First-principles data

formula & symmetry & case & theory & remark & result \\
\hline
Si & Fd-3m & ordered alloy with Ge on 1 of 32 Si sites, neutral Si31Ge cell of symmetry I-43m, in shear on (111) along [11-2], other stresses relaxed & DFT-r2SCAN & - & strain normal to the plane (at 1.4% shear strain) 0.0 %; strain normal to the plane (at 3.5% shear strain) 0.0 %; strain normal to the plane (at 7% shear strain) 0.1 %; strain normal to the plane (at 10.5% shear strain) 0.1 %; strain normal to the plane (at 14% shear strain) 0.2 %; strain normal to the plane (at 17.5% shear strain) 0.1 % \\
TiCl$_{4}$ adsorbate on a clean RuO$_{2}$(110) substrate & - & undissociated, 0.85 molecules/nm² & vdW-DF2 & the same calculation in r2SCAN+rVV10 missed its lab check; at best metastable, as a reacted form is lower in r2SCAN+rVV10 & adsorption energy (negative if bound) -1.00 eV \\